First-principles data

Compound & Method & O chemisorption energy at 1/4 ML [eV] & Differential O adsorption energy from 1/4 to 1/2 ML [eV] & Adsorption energy E$_{ads}$ of the O added between 1/2 and 1 ML [eV] & O–surface stretching frequency at 1/4 ML [cm⁻¹] \\
\hline
oxygen on a monolayer of Co on Cu(111) & PET-MAD (a learned potential) & -4.84 & -3.95 & -2.84 & 516 \\